According to rev-vdW-DF2, the reaction of adsorbed HI with adsorbed F to give adsorbed HF and adsorbed I on Mo(110) pre-covered with 10.7 F atoms per nm² (slab area 1.12 × 10⁻¹⁴ cm² per cell) (remark: this method missed its lab check on clean surfaces' barriers; an adsorbed state may be short-lived; the layer rearranges into a higher form than its reference, and a lower one may exist; the layer has a lower arrangement that the search missed) has an E$_{a}$ relative to separately adsorbed reactants of 0.23 eV and a reverse activation barrier from the separately adsorbed products of 1.28 eV. According to optB88-vdW//rev-vdW-DF2, the surface step Al(CH$_{3}$)$_{3}$Cl* + NiCl* → Al(CH$_{3}$)$_{2}$Cl* + Ni(CH$_{3}$)Cl* on the aluminum-terminated (10-11) face of Ni$_{2}$Al$_{3}$ (remark: the same calculation in rev-vdW-DF2 missed its lab check; the barrier may be far too high, as the path may not begin at the reactant's lowest pose; only an estimate, as no saddle converged) has an E$_{a}$ relative to separately adsorbed reactants of 1.54 eV. According to r2SCAN+rVV10//rev-vdW-DF2, the reaction HfI4* + Si* → HfI3* + SiI* on Si-terminated HfSi(210) (axes b < c < a) (remark: the same calculation in rev-vdW-DF2 missed its lab check) has an E$_{a}$ relative to separately adsorbed reactants of 0.64 eV. At the optB88-vdW//rev-vdW-DF2 level, the reaction NH* + O* → OH* + N* on Si/Ti-terminated C54-TiSi2(131) (axes a < b < c) (remark: the same calculation in rev-vdW-DF2 missed its lab check) shows an E$_{a}$ relative to separately adsorbed reactants of 2.00 eV. At the rev-vdW-DF2 level, the step CH$_{3}$CH$_{2}$OH* + F* → CH$_{3}$CH$_{2}$O* + HF* on Ru(0001) with a preadsorbed F coverage of 11.8 nm⁻² (slab area 1.02 × 10⁻¹⁴ cm² per cell) (remark: this method missed its lab check on clean surfaces' barriers) shows an E$_{a}$ relative to separately adsorbed reactants of 1.25 eV. According to r2SCAN+rVV10//rev-vdW-DF2, the reaction Cu(hfac)(vtms)* + H* → Cu(vtms)* + Hhfac* on Al-terminated θ-CuAl2(001) precovered with 13.7 H per nm² (1.83 nm² cell, Hhfac: hexafluoroacetylacetone (enol), hfac: hexafluoroacetylacetonate, vtms: vinyltrimethylsilane, SiC5H12) (remark: the same calculation in rev-vdW-DF2 missed its lab check on clean surfaces' barriers; the surface itself rearranges; the layer rearranges into a higher form than its reference, and a lower one may exist; it may split as it lands; may include a further rebuilding of the surface) has an E$_{a}$ relative to separately adsorbed reactants of 2.09 eV. At the optB88-vdW//rev-vdW-DF2 level, the reaction ZrCpCl2* + Al(CH3)2Cl2* → Zr(CH3)CpCl2* + Al(CH3)Cl2* on Al-terminated D023-ZrAl3(110) (remark: the same calculation in rev-vdW-DF2 missed its lab check) shows an E$_{a}$ relative to separately adsorbed reactants of 1.65 eV. According to rev-vdW-DF2, the reaction Al(C2H5)2* + RuCl4* → Al(C2H5)2Cl* + RuCl3* on the Al/Ru-terminated RuAl(110) surface (remark: this method missed its lab check) has an E$_{a}$ relative to separately adsorbed reactants of 0.51 eV. At the r2SCAN+rVV10//rev-vdW-DF2 level, the Ir(CH$_{2}$CHCH$_{2}$)$_{3}$ + O → Ir(CH$_{2}$CHCH$_{2}$)$_{2}$(CH$_{2}$CHCH) + OH reaction with all species adsorbed on Ir(100) (remark: the same calculation in rev-vdW-DF2 missed its lab check; a lower path, on which other bonds change too, may exist) shows an E$_{a}$ relative to separately adsorbed reactants of 0.27 eV. At the RPBE//rev-vdW-DF2 level, the reaction RhHF5* + H* → RhF5* + H2* on Rh(111) (remark: the path's real top is probably higher; probably too high; only an estimate, as no saddle converged) shows an E$_{a}$ relative to separately adsorbed reactants of 0.17 eV. At the optB88-vdW//rev-vdW-DF2 level, the reaction Ti(N(CH3)2)2Cl2* + H* → Ti(N(CH3)2)2Cl* + HCl* on Al-terminated γ-TiAl(110) precovered with 6.6 H per nm² (slab area 1.37 × 10⁻¹⁴ cm² per cell) (remark: the same calculation in rev-vdW-DF2 missed its lab check on clean surfaces' barriers; the layer rearranges into a lower form than its reference; the layer has a lower arrangement that the search missed; only an estimate, as no saddle converged) shows an E$_{a}$ relative to separately adsorbed reactants of 2.05 eV. At the rev-vdW-DF2 level, the reaction ZrCpCl3* + Si* → ZrCpCl2* + SiCl* on Si-terminated ZrSi2(021) (axes c < a < b) (remark: this method missed its lab check) shows an E$_{a}$ relative to separately adsorbed reactants of 0.54 eV. According to r2SCAN+rVV10//rev-vdW-DF2, the reaction IrF6* + Al* → IrF5* + AlF* on Al/Ir-terminated IrAl(110) precovered with 3.9 Al per nm² (slab area 1.02 × 10⁻¹⁴ cm² per cell) (remark: the same calculation in rev-vdW-DF2 missed its lab check on clean surfaces' barriers; an adsorbed state may be short-lived; it may split as it lands; the saddle is mainly another motion than the bond's breaking; further bonds break past the saddle) has an E$_{a}$ relative to separately adsorbed reactants of 0.43 eV. At the optB88-vdW//rev-vdW-DF2 level, the reaction MoCp2* + H* → Mo(Cp)* + CpH* on Si-terminated Mo5Si3(110) (remark: the same calculation in rev-vdW-DF2 missed its lab check; the saddle is only one stage's, and another may be higher; the barrier may be far too high, as the path may not begin at the reactant's lowest pose; DFT didn't follow the whole path; the saddle is mainly another motion than the bond's breaking) shows an E$_{a}$ relative to separately adsorbed reactants of 1.99 eV. At the r2SCAN+rVV10//rev-vdW-DF2 level, the reaction Pt(MeCp)* + O* → Pt* + cyclo[C(CH3)(O)CHCHCHCH]* on Pt(111) (remark: the same calculation in rev-vdW-DF2 missed its lab check; the saddle is only one stage's, and another may be higher; the barrier may be too low, as DFT didn't follow the whole path; DFT didn't follow the whole path) shows an E$_{a}$ relative to separately adsorbed reactants of 1.43 eV. At the RPBE//rev-vdW-DF2 level, the reaction Si$_{2}$H$_{6}$* + Cl* -> SiH$_{3}$SiH$_{2}$* + HCl* on silicon-terminated CoSi$_{2}$(111) precovered with 9.0 Cl/nm² (slab area 1.12 × 10⁻¹⁴ cm² per cell) (remark: the surface itself rearranges; the layer rearranges into a higher form than its reference, and a lower one may exist; the barrier may be too high, as the path starts above the reactants' lowest state; may include a further rebuilding of the surface) shows an E$_{a}$ relative to separately adsorbed reactants of 3.54 eV.